Simulation summary

monoclinic HfO2, C–H defect pair (C(O)–H(i)), 3-fold Hf-coordinated O site, mean distance 2.08 Å, total magnetic moment 0 μB for q = +3 and 1 μB for q = +2, metastable configuration for q = +2 / r2SCAN (remark: it has rearranged away from the named sites; one charge is never the lowest (negative U); from an extrapolated curve; such values missed their lab check) / relaxation energy (charge +2, from the geometry of charge +3) 0.86 eV / Huang Rhys factor (charge +2, from the geometry of charge +3) 26